Computed values

amorphous indium gallium zinc oxide with an atomic ratio of In:Ga:Zn = 1:1:4, Zn atom (bonded to 4 O; to 5 O without the defect; 2.42 Å from the defect) at an O vacancy (charge 0; the missing O was bonded to 2 In and 2 Zn; nearest metals In at 1.8 Å, In at 2.2 Å, Zn at 2.4 Å, Zn at 3.0 Å and Zn at 3.4 Å) | LAK on r²SCAN geometries (remark: such values missed their lab check; a learned potential made the glass; it may ionize in a larger cell; the sign means little, as η is near 1) | quadrupole coupling C_Q of ⁶⁷Zn: -14.0 MHz
amorphous InGaZnO4 of low density (5.24 g/cm³), Zn atom (bonded to 4 O at 1.92 to 2.07 Å), defect-free, quenched sample 5 | r²SCAN with semicore states (remark: such values missed their lab check; a learned potential made the glass) | quadrupole coupling C_Q of ⁶⁷Zn: -16.4 MHz
amorphous In-Ga-Zn oxide (In:Ga:Zn = 1:3:2), Zn atom (bonded to 5 O at 2.01 to 2.25 Å), defect-free, quenched sample 4 | LAK on r²SCAN geometries (remark: such values missed their lab check; a learned potential made the glass; the sign means little, as η is near 1) | quadrupole coupling C_Q of ⁶⁷Zn: 20.7 MHz
amorphous indium gallium zinc oxide with an atomic ratio of In:Ga:Zn = 1:3:6, Zn atom (bonded to 3 O; to 4 O without the defect; 2.43 Å from the defect) at an O vacancy holding one H (charge +1; as H on metal; the missing O was bonded to 1 In and 2 Zn; nearest metals Zn at 1.9 Å, In at 2.1 Å, Zn at 2.4 Å, Zn at 3.0 Å and Zn at 3.0 Å) | LAK on r²SCAN geometries (remark: such values missed their lab check; a learned potential made the glass) | quadrupole coupling C_Q of ⁶⁷Zn: 57.5 MHz
amorphous In-Zn oxide (In:Zn = 1:1), Zn atom (bonded to 4 O; 3.73 Å from the defect) at an O vacancy holding one H (charge +1; as H on metal; the missing O was bonded to 2 In and 1 Zn; nearest metals Zn at 1.9 Å, In at 1.9 Å, In at 2.1 Å, Zn at 3.4 Å and Zn at 3.5 Å) | LAK on r²SCAN geometries (remark: such values missed their lab check; a learned potential made the glass) | quadrupole coupling C_Q of ⁶⁷Zn: -18.5 MHz
amorphous In-Zn oxide (In:Zn = 1:3), Zn atom (bonded to 4 O; 3.63 Å from the defect) at an O vacancy (charge +2; the missing O was bonded to 2 In and 1 Zn; nearest metals In at 2.3 Å, Zn at 2.3 Å, In at 2.7 Å, Zn at 2.8 Å and Zn at 2.9 Å) | DFT (r2SCAN) (remark: such values missed their lab check; a learned potential made the glass) | quadrupole coupling C_Q of ⁶⁷Zn: -17.7 MHz | field-gradient asymmetry η: 0.52